Simulation summary

an isolated pair of neutral Tc and W atoms, lowest electronic state found, classical scattering by the repulsive part of the potential, by centre-of-mass energy; scalar-relativistic CCSD(T) (remark: not checked against measurements; less sure, as one determinant describes the pair poorly); MTCS at 100 eV 4.62 Å²
bare Ru(0001), reaction CCTBA → Co2(CO)5(C6H10)* + CO* (CCTBA = dicobalt hexacarbonyl tert-butylacetylene), 1.01 nm² cell; rev-vdW-DF2//r²SCAN+rVV10 (remark: r2SCAN+rVV10 missed its lab check on barriers; a lower path may exist); transition-state level, with the zero of energy at the separated reactants -5.92 eV
cleavage of the Ge–Ge bond in the Ge cluster model GeF$_3$-GeH$_3$ by aqueous HF$_2$⁻, 3 additional explicit water molecules, 1 M etchant, associative mechanism; LC-ωPBE-D3(BJ)/SMD//B3LYP-D4 (remark: this method missed its lab check; the change with temperature is unreliable; B3LYP-D4 and ωB97M-V disagree, so the saddle may be misplaced; ωB97M-V's barriers for Ge and SiGe are far above those from measured etch rates); lg(k/s⁻¹) per bond from Eyring theory at 80 °C and c(etchant) = 1 mol/L -10.5
a Si dangling bond (backed by two C and one N) near the interface of nitrided SiO2 on 4H-SiC(11-20), 0.6 Å into the 4H-SiC from interface 2, total charge 0, reaction: Si-H + H′2 → Si-H′ + HH′; r²SCAN+rVV10 + transition-state theory with a kT/h prefactor (remark: one path at one site in one model; the same calculation in HSE06 missed its lab check); base-10 logarithm of the zero-point-corrected forward rate in s⁻¹ at 125 °C -12.4; base-10 logarithm of the zero-point-corrected forward rate in s⁻¹ at 400 °C -1.8; log10 of the ZPE-corrected reverse rate constant in s⁻¹ at 125 °C -20.3; log10 of the ZPE-corrected reverse rate constant in s⁻¹ at 400 °C -6.5
MoF$_4$(SH)⁻ + F dissociation channel of isolated MoF$_5$(SH)⁻; ωB97M-V//ωB97X-D3(BJ) (remark: not checked against measurements); fragmentation energy at 0 K 4.12 eV
amorphous indium gallium zinc oxide with an atomic ratio of In:Ga:Zn = 4:2:3, O atom (bonded to 1 In and 2 Zn; 3.79 Å from the defect) at an O vacancy (charge +2; the missing O was bonded to 1 In, 1 Ga and 1 Zn; nearest metals Zn at 2.1 Å, Ga at 2.4 Å, In at 2.5 Å, In at 3.0 Å and Zn at 3.0 Å); HSE06 on r²SCAN geometries (remark: such values missed their lab check; a learned potential made the glass); C_Q (e²qQ/h) of ¹⁷O -3.97 MHz
short-circuited NiSi$_2$(001)/wz-AlN(0001)/NiSi$_2$(001) heterostructure with each electrode terminated by its Ni plane, 8 cation monolayers, fluorite-structured NiSi$_2$ epitaxially strained to the film, atomically sharp interfaces, single domain; RPBE on r²SCAN+rVV10 geometries (remark: not checked against measurements; an electrode reconstructed); out-of-plane electric field in the film (negative when opposite to the polarization) -3.9 MV/cm
AsH$_2$ + I⁻ channel of DEA to gaseous AsH$_2$I; r²SCAN-D4//ωB97X-D3(BJ) (remark: not checked against measurements); thermochemical threshold at 0 K -0.96 eV
reaction CH$_3$N(CH)CHCHN(CH$_2$)CH$_2$(a) → CH$_3$N(C)CHCHN(CH$_2$)CH$_2$(a) + H(a) on δ-Ni$_2$Si(100), Ni termination, b < a < c axis convention; r²SCAN+rVV10//rev-vdW-DF2 (remark: the same calculation in rev-vdW-DF2 missed its lab check); reaction barrier measured from the adsorbed reactant 0.91 eV
the aqueous equilibrium [Mn(HO2)(H2O)5]²⁺ ⇌ [Mn(O2)(H2O)4]⁺ + H2O + H⁺, ligand, in any protonation state: peroxide; ωB97M-V/C-PCM//B3LYP-D4 with no outer waters and a literature proton hydration energy (remark: the same calculation in ωB97M-V/SMD missed its lab check; spin-contaminated); pKa value at 25 °C -8.8
Rh–Au pair (neutral atoms, isolated), lowest electronic state found, unrestricted calculation; scalar-relativistic r²SCAN; N$_α$ − N$_β$ at R = 0.4 Å 4; N$_α$ − N$_β$ at R = 0.5 Å 0.00; N$_α$ − N$_β$ at R = 0.7 Å 0.00; N$_α$ − N$_β$ at R = 0.8 Å 2; N$_α$ − N$_β$ at R = 0.9 Å 2; N$_α$ − N$_β$ at R = 1 Å 2
hexagonal La2O3 [P-3m1], vacancy of La, charge -2, spin 1/2, about Cs symmetry, nucleus: La with 7 O at 2.30 to 2.96 Å, 2.86 Å from the atom with the most spin, mean of 2 alike; DFT-HSE06 (remark: this charge is never the stable one; the state is in doubt; the isotropic part lacks core polarization); isotropic HFCC for lanthanum-139 -24.9 MHz; ¹³⁹La dipolar hyperfine term A$_{dip}$ (A∥ = A$_{iso}$ + 2A_dip) -2.13 MHz